Simulation summary

r²SCAN with spin-orbit coupling, by independent particles and with the shift to HSE06's gap, at long wavelengths predicts that NaSbSe2 (space group C2/c) (gap: HSE06, wavelength: 589, thickness: 500) has an independent-particle refractive index with SOC in the long-wavelength limit of 3.23 and a static birefringence Δn (IPA, with SOC) of 0.428.
r²SCAN with spin-orbit coupling, by independent particles and with the shift to HSE06's gap, at long wavelengths gives monoclinic K3CuAu2As2 (space group C2/m, No. 12) (gap: HSE06, wavelength: 589, thickness: 500) an independent-particle refractive index with SOC in the long-wavelength limit of 2.94 and a static birefringence Δn (IPA, with SOC) of 0.446.
r²SCAN with spin-orbit coupling, by independent particles and with the shift to r²SCAN+rVV10's gap, at long wavelengths gives orthorhombic K3Cu3P2 (space group Cmcm, No. 63) (gap: own, wavelength: 589, thickness: 500) an independent-particle refractive index with SOC in the long-wavelength limit of 2.76 and a static birefringence Δn (IPA, with SOC) of 0.110.